Computed values

Formula & Space group & System & Functional & Remark & Result \\
\hline
BaGa2IrRh & I-4m2 & - & DFT (r2SCAN) & - & main component V_zz of the EFG tensor at Ir 24.5 ×10²¹ V/m²; asymmetry parameter of the electric field gradient at Ir 0.00; magnitude of C_Q(Ir) 483 MHz; Ir NQR frequency ν_NQR (highest line) 241 MHz \\
Ag3AuBa4 & Pmm2 & 197Au nuclear gamma resonance (NGR) spectrum & DFT (r2SCAN) & - & ΔE_Q(Au) 1.24 mm/s; main component V_zz of the EFG tensor at Au 10.7 ×10²¹ V/m²; asymmetry parameter of the electric field gradient at Au 0.76 \\
Cu2As2O7 & C2/c & at 300 K & DFT (r2SCAN) & - & κ_lat (a axis) 1.8 W m-1 K-1; κ_L along b 2.7 W m-1 K-1; lattice thermal conductivity κ_l in the c direction 2.3 W m-1 K-1 \\
a-O71.43Ta28.57 & - & tantalum-site nickel (NiTa) & hybrid DFT (HSE06) & this method missed its lab check; a learned potential made the glass; only 3 of 6 sites gave a value & standard deviation of the site distribution of vertical levels for the -4 to -3 transition, referenced to the valence band top 0.68 eV \\